DFT results

orthorhombic intermetallic MnPt$_{7}$ (space group Cmmm, no. 65) (+1.5% biaxial strain in the (001) plane, other dimensions held) was studied in GGA-PBEsol, where its D(E) averaged from about 0.2 eV below to about 0.2 eV above E$_{F}$ equals 1.248 states/eV per atom, its near-E$_{F}$ spin polarization equals 19.80 %, its largest on-site spin moment equals 3.704 μ_B, its energy difference ΔE with respect to the unstrained lattice equals 10.89 meV per atom and its mean in-plane stress (negative in compression) equals 7.719 GPa.